Formula & Space group & Theory & Bulk modulus [GPa] \\
\hline
rhombohedral Ir3Au & R-3m & r2SCAN & 296 \\